{"formula": "CaPdGa11", "sg": "P-1", "case": "neutral Ga vacancy (7-fold site), 26-atom cell, from the pure elements", "xc": "r²SCAN+SOC", "remark": "doubtful: it includes the strain energy of another functional's geometry", "E_form [eV]": -0.35}
{"formula": "Ag3 As1 Cs1 P1 Rb2", "sg": "R3m", "xc": "GGA-PBEsol", "isotropic shear modulus μ (Hill approximation) [GPa]": 11.40, "Hill-averaged Young's modulus [GPa]": 29.63, "maximum phonon frequency at Γ (simulation cell) [cm^-1]": 307.1, "alloy formation enthalpy from the R3̄m parent compounds CsRb₂Ag₃As₂ and CsRb₂Ag₃P₂ [meV per atom]": 0.815, "Hill-averaged Poisson ratio": 0.300, "longitudinal sound velocity vl (polycrystalline) [km s⁻¹]": 2.755}
{"formula": "BaFeP", "sg": "P4/nmm", "xc": "r²SCAN", "cell length a [Å]": 3.835, "c [Å]": 10.10, "mass per unit volume [g/cm³]": 5.010, "⟨dNN⟩ [Å]": 2.548, "shortest interatomic contact [Å]": 2.204}
{"formula": "Ni3Sn2", "sg": "R-3m", "case": "(10-11) surface, 17.6 Å film", "xc": "LDA", "remark": "doubtful: it includes the strain energy of another functional's geometry", "γ_surf [J/m^2]": 1.40}